{"compound": "NaMnO2", "space_group": "C2/c", "system": "element: Mn", "method": "r²SCAN+U+V (U and V by linear response)", "maximum atomic moment m_max within r²SCAN+U+V [μB]": 3.43}